First-principles data

Formula  Symmetry  System  Method  Remark  Result
BaGe2F6  C2/c  holes  HSE06 + spin-orbit coupling  -  highest power factor over relaxation time (300 K) 6.5 ×10¹⁰ W/(m K² s); highest power factor over relaxation time (600 K) 11 ×10¹⁰ W/(m K² s); highest power factor over relaxation time (900 K) 13 ×10¹⁰ W/(m K² s)
wurtz-kesterite Li2ZnSnS4  -  -  r²SCAN  -  highest phonon frequency 421 cm-1; highest longitudinal phonon frequency at gamma 421 cm-1; mean phonon frequency 239 cm-1; Debye temperature of the mean phonon frequency 458 K; widest phonon gap 43 cm-1; zero point energy 44.4 meV/atom
CaSnI4  C2/m  -  r2SCAN+rVV10  -  vibrational free energy (50 K) 14 meV/atom; vibrational free energy (100 K) 4 meV/atom; vibrational free energy (200 K) -31 meV/atom; vibrational free energy (298 K) -78 meV/atom; vibrational free energy (600 K) -267 meV/atom; vibrational free energy (1000 K) -577 meV/atom
PbTa2V2O11  R-3m  n-type carriers  HSE06 + spin-orbit coupling  -  Seebeck coefficient at 300 K (doping 1e+18 per cm³) -515 μV/K; Seebeck coefficient at 300 K (doping 1e+19 per cm³) -320 μV/K; Seebeck coefficient at 300 K (doping 1e+20 per cm³) -149 μV/K; Seebeck coefficient at 300 K (doping 1e+21 per cm³) -88 μV/K
AgMg(CO3)2  P-1  -  r²SCAN  -  mean phonon frequency (Ag) 136 cm-1; mean phonon frequency (Mg) 305 cm-1; mean phonon frequency (C) 996 cm-1; mean phonon frequency (O) 523 cm-1
TiP2S6  Fdd2  -  r2SCAN and r2SCAN+rVV10  -  electronic permittivity 5.89; ionic permittivity 4.16; refractive index 2.43; birefringence 0.578; reflectance below the gap 0.173; electronic polarisability 33.1 Å³ per formula unit
LiCuO  I4/mmm  -  r²SCAN  -  mean on site force constant (Li) 73 N/m; mean on site force constant (Cu) 182 N/m; mean on site force constant (O) 221 N/m
BaTaNbS6  P3  -  r2SCAN and r2SCAN+rVV10  -  refractive indices for light polarised (across c) 3.089; refractive indices for light polarised (along c) 2.447
BiTiRuO6  P312  -  r2SCAN and HSE06  signs depend on the cell's orientation  piezoelectric strain coefficient (d14) -11.6 pC/N; piezoelectric strain coefficient (d22) 6.7 pC/N
Na5Sm4Si4O16F  I-4  -  r²SCAN  -  electronic permittivity 2.99; ionic permittivity 8.80; refractive index 1.73; birefringence 0.012; reflectance below the gap 0.071; electronic polarisability 36.0 Å³ per formula unit
RbNaO  P4/nmm  holes  HSE06 + spin-orbit coupling  -  Seebeck coefficient at 300 K (doping 1e+18 per cm³) 709 μV/K; Seebeck coefficient at 300 K (doping 1e+19 per cm³) 511 μV/K; Seebeck coefficient at 300 K (doping 1e+20 per cm³) 321 μV/K; Seebeck coefficient at 300 K (doping 1e+21 per cm³) 163 μV/K
SrC2O4·H2O  P-1  p-type carriers  r2SCAN + spin-orbit coupling  The holes are so heavy that they may hop rather than move in bands, which the calculation assumes  Seebeck coefficient at 600 K (doping 1e+18 per cm³) 820 μV/K; Seebeck coefficient at 600 K (doping 1e+19 per cm³) 622 μV/K; Seebeck coefficient at 600 K (doping 1e+20 per cm³) 423 μV/K; Seebeck coefficient at 600 K (doping 1e+21 per cm³) 225 μV/K